Calculated properties

DFT (r2SCAN) run on A-La2O3, pair made of a vacancy on the oxygen sublattice and oxygen-site nitrogen, +1 charge state, on two oxygen sites, one coordinated by 4 La at 2.37 to 2.45 Å and the other by 6 La at 2.73 Å (remark: such values missed their lab check, which had only other elements) finished: initial-state EB(defective) − EB(pristine) for La 3d, averaged over 2 atoms 2.1 Å from the defect center = -0.17 eV, initial-state shift in La 3d core-electron binding energy (ΔCEBE) from its perfect-crystal value, for a single atom 2.9 Å from the defect center = -0.18 eV, initial-state La 3d ΔBE referenced to the defect-free host (1 atom, distance to defect center 3.4 Å, algebraic minimum over 2 nonequivalent sites at that distance) = -0.01 eV, La 3d BE shift vs. defect-free bulk in the initial-state approximation (single atom 3.4 Å from the defect centre, higher-valued of 2 environments at this distance) = 0.12 eV, initial-state shift in La 3d core-electron binding energy (ΔCEBE) from its perfect-crystal value, for a single atom 3.8 Å from the defect center = -0.09 eV, initial-state EB(defective) − EB(pristine) for La 3d, averaged over 2 atoms 4.1 Å from the defect center = 0.03 eV